Q: What does r2SCAN give for NbIn (space group I4/mmm)?
A: The permittivity at 633 nm (ε1) is 8.6 and the permittivity at 633 nm (ε2) is 26.

Q: What does r2SCAN give for rhombohedral Y$_4$RhCu$_2$Zn (space group R$\bar{3}$m)?
A: The colour CIELAB (L*) is 70, the colour CIELAB (a*) is 0.00, the colour CIELAB (b*) is 2 and the colour CIELAB (C*) is 2.

Q: What does r2SCAN give for tetragonal MgPt$_3$Zn$_2$ (space group P4/mmm)?
A: The quadrupole coupling size (Zn) is 5.88 MHz and the highest NQR line (Zn) is 1.76 MHz.

Q: What does r2SCAN+rVV10 give for monoclinic C$_{13}$H$_{18}$O$_3$ (space group P2$_1$)?
A: The energy of formation is -0.2 eV per atom.

Q: What does r2SCAN give for hexagonal Hf$_3$NiCu$_2$Al$_3$ (space group P$\bar{6}$2m)?
A: The electrons per atom (filled shells, Al 3p) is 2.6 and the band centre from the Fermi level (filled shells, Al 3p) is -3.18 eV.

Task: estimate the r2SCAN+rVV10 result for SrAuSbSe3 (space group P21/m).
Answer: band centre from the Fermi level (filled shells, Se 4p) -3.12 eV

Task: estimate the r2SCAN+rVV10 result for rhombohedral PdRhTe$_6$ (space group R$\bar{3}$).
Answer: states at the Fermi level 0.53 per eV per atom

Task: estimate the r2SCAN result for cubic Ca$_6$YS$_8$ (space group Fm$\bar{3}$m).
Answer: energy of formation -2.3 eV per atom

Task: estimate the r2SCAN+U result for tetragonal FeSnRuO$_6$ (space group P4$_2$nm).
Answer: states at the Fermi level 0.026 per eV per atom

Q: What does r2SCAN give for orthorhombic Mo$_3$Cr$_3$Ge$_2$ (space group Pmm2)?
A: The plasma frequency is 3.94 eV, the rms Fermi velocity is 3.80 ×10⁵ m/s, the resistivity times mean free path is 12.8 ×10⁻¹⁶ Ω m², the lowest plasma frequency is 3.63 eV, the highest plasma frequency is 4.32 eV and the resistivity times mean free path along best axis is 11.3 ×10⁻¹⁶ Ω m².

Q: What does r2SCAN+U give for orthorhombic LiAgCo$_2$F$_8$ (space group Cmmm)?
A: The nearest neighbours (Co–F) is 1.86 Å, the nearest neighbours (Li–F) is 2.01 Å and the nearest neighbours (Ag–F) is 2.24 Å.

Q: What does r2SCAN give for monoclinic Ba$_3$Sr$_6$Mg (space group P2$_1$/m)?
A: The nearest neighbours (Sr–Mg) is 3.51 Å, the nearest neighbours (Ba–Mg) is 4.16 Å, the nearest neighbours (Sr–Sr) is 4.21 Å and the nearest neighbours (Ba–Sr) is 4.23 Å.

Q: What does r2SCAN give for orthorhombic CaPdF$_5$ (space group Immm)?
A: The gap slope with pressure is -1.0 meV/GPa, the theoretical gap slope with log volume is 0.08 eV, the theoretical least direct gap slope with log volume is 0.54 eV, the log moment slope with log volume is 0.94 and the hydrostatic bulk modulus is 74.4 GPa.

Task: estimate the r2SCAN result for HfTi4Mn (space group C2/m).
Answer: elastic constant (C11) 239 GPa, elastic constant (C12) 87.9 GPa, elastic constant (C13) 81.2 GPa, elastic constant (C22) 221 GPa, elastic constant (C23) 74.9 GPa and elastic constant (C33) 226 GPa

Q: What does r2SCAN give for tetragonal La$_2$ScCu$_2$ (space group P4/mbm)?
A: The electrons per atom (filled shells, La 5d) is 2.6, the band centre from the Fermi level (filled shells, La 5d) is -1.62 eV, the electrons per atom (filled shells, La 4f) is 0.2, the band centre from the Fermi level (filled shells, La 4f) is -1.26 eV, the electrons per atom (filled shells, Sc 3d) is 1.6 and the band centre from the Fermi level (filled shells, Sc 3d) is -0.92 eV.

Task: estimate the r2SCAN+rVV10 result for tetragonal BiF$_4$ (space group I4/mmm).
Answer: mean Bader basin volume (Bi) 14.0 Å³ and mean Bader basin volume (F) 14.7 Å³